Simulation summary

cubic pyrochlore Y₂Ge₂O₇, -1.2% axial strain in the [111] direction; GGA-PBE; energy relative to the unstrained cell 1.487 meV/atom; uniaxial stress, positive in tension -3.282 GPa
Al7InN4P4 (Cm), +1% biaxial strain in the (010) plane; GGA-PBE; energy relative to the unstrained cell 2.251 meV/atom; mean in-plane stress, positive in tension 2.368 GPa
Hf₂Nb₂CrN₅ (R3m, #160), ε_biax = -4.5% in the (0001) plane, all other strains zero; SevenNet-0 (machine-learned potential); energy relative to the unstrained cell 78.82 meV/atom; mean in-plane stress, positive in tension -27.14 GPa
BiSbSeTe₂, two-dimensional (2D) nanosheet, uniaxially strained in-plane by +1.5%, normal to a shortest lattice vector; PET-OMat-S (machine-learned potential); energy relative to the unstrained cell 1.086 meV/atom; uniaxial stress, positive in tension 0.726 N/m
Ge₂SSe, two-dimensional (2D) nanosheet, +4% uniaxial strain along the shortest lattice vector; CHGNet 0.3.0 (machine-learned potential) (remark: doubtful: it relaxed to a cell whose proportions differ from the given one's by over 8%); energy relative to the unstrained cell 4.462 meV/atom; uniaxial stress, positive in tension 0.766 N/m
Y₂ScInN₄ (C2/m, #12), +2% (100) biaxial strain; LDA; energy relative to the unstrained cell 12.68 meV/atom; mean in-plane stress, positive in tension 7.728 GPa
LiNbS2 (P-6m2), -1% biaxial strain in the (0001) plane; SevenNet-0 (machine-learned potential); energy relative to the unstrained cell 0.998 meV/atom; mean in-plane stress, positive in tension -1.020 GPa
SrMg₂Bi₂ (P3̄m1, #164), +2.4% axial strain in the [112̄0] direction; GGA-PBEsol; energy relative to the unstrained cell 2.973 meV/atom; uniaxial stress, positive in tension 1.324 GPa
CdZnSeTe (P3m1, #156), +2.4% [112̄0] uniaxial strain, lateral dimensions fixed; GGA-PBEsol; energy relative to the unstrained cell 2.837 meV/atom; uniaxial stress, positive in tension 1.527 GPa
stishovite (SiO2) (P42/mnm), +2.4% uniaxial strain along [110], other dimensions held; non-SCC DFTB (tight binding); energy relative to the unstrained cell 8.837 meV/atom; uniaxial stress, positive in tension 15.16 GPa
InGaSSe (R3m, #160), +0.8% (0001) biaxial strain; PBE+D3(BJ); energy relative to the unstrained cell 0.891 meV/atom; mean in-plane stress, positive in tension 0.770 GPa
TiMoAl₆ (P4/mmm, #123), -2.4% (001) biaxial strain; PET-OMAD-S (machine-learned potential); energy relative to the unstrained cell 16.55 meV/atom; mean in-plane stress, positive in tension -7.649 GPa
PdCr2RuP4 (P-3m1), +2.4% biaxial strain in the (0001) plane, other dimensions held; MACE-MPA-0 (machine-learned potential); energy relative to the unstrained cell 15.17 meV/atom; mean in-plane stress, positive in tension 7.160 GPa
Ti2Se3S, sheet, +1.5% biaxial strain in its plane; GFN1-xTB (tight binding); energy relative to the unstrained cell 2.805 meV/atom; mean in-plane stress, positive in tension 0.907 N/m
TiWCo₄ (F4̄3m, #216), +2.25% (111) biaxial strain; r²SCAN (remark: doubtful); energy relative to the unstrained cell 15.94 meV/atom; mean in-plane stress, positive in tension 8.520 GPa
zinc-blende GeC, -1% (001) biaxial strain; GFN1-xTB (tight binding); energy relative to the unstrained cell 2.271 meV/atom; mean in-plane stress, positive in tension -2.970 GPa